DFT results

Formula  Method  Remark  Result
amorphous Ti80Sr13Ta7 oxide  r²SCAN+rVV10  a learned potential made the glass  density 4.367 g/cm³; Young's modulus 109 GPa; mean coordination of the cations 5.96; mean bond length 2.063 Å; formation energy -3.32 eV/atom
Ge₀.₃₂Te₀.₅₃S₀.₁₅ glass  r²SCAN+rVV10  a learned potential made the glass  density 4.923 g/cm³; Young's modulus 21.6 GPa; mean coordination 2.68; mean bond length 2.573 Å; formation energy -0.0153 eV/atom